Computed values

formula  symmetry  system  functional  remark  result
Cu5Si2S7  P1  Cd substituting for Cu (site 3 of 3), 1 in 10  MS-PBEl  doubtful: it includes the strain energy of another functional's geometry  substitution energy -0.49 eV
YSi₂  -  (110)-cut slab, roughly 8 Å in thickness, outermost Y sites occupied by Sc  DFT-HSE06  -  calculated band gap 0.00 eV
LaAgIn₅  P4/mmm  Sr_La defect, 1 out of 4  OFR2  -  substitution energy 0.80 eV
Zn6S5Te  C2  (100) surface, 17.4 Å film  DFT-PBEsol  -  surface energy 0.51 J/m²